## ZnSnS2 [P-6m2]
optB88-vdW results
calculated band gap: 0.39 eV

## Pb3HgSTe3 [P3m1]
DFT-r2SCAN results
remark: doubtful
mean density of states in a window of roughly ±0.2 eV centred on EF: 0.147 states/eV per atom

## ordered Sn0.25Ge0.75Se [R3m]
SevenNet-l3i5 (machine-learned potential) results
energy per atom referenced to the Cm atomic arrangement: 6.777 meV per atom

## Si2CN4 [Aea2], +3.6% biaxial strain in the (001) plane, other dimensions held
DFT-PBE results
electron effective mass: 0.90 m₀

## NbZrN2 [R-3m]
DFT-PBE results
remark: doubtful: it includes the strain energy of another functional's geometry
energy per atom referenced to the P4/mmm atomic arrangement: -24.30 meV per atom

## ordered Ga1.5Al0.5O3 [R3], +3% (0001) biaxial strain
DFT-PBE results
directionally averaged hole effective mass (harmonic mean): 1.732 m₀
E_strain: 23.16 meV per atom
mean in-plane stress (negative in compression): 12.48 GPa

## Ba2SrSn3O9 [P4/mmm]
rigid-ion Morse (force field) results
volume per atom: 13.8 Å3/atom

## AlB5As6 [Amm2]
r²SCAN+D3(BJ) results
calculated minimum direct energy gap: 0.940 eV